Calculated properties

Formula  System  Method  Remark  Packing density with the lower energy per molecule (2.53 vs. 3.79) [molecules/nm²]
HfO$_2$(001) (monoclinic, clean surface)  ordered monolayer of the carboxylic acid C13H10O2 (R-COOH → RCOO* + H*, R = biphenyl-4-yl, H* on a surface anion)  rev-vdW-DF2  this kind of calculation missed its lab check; at one density or more, includes a rearrangement of the surface  2.53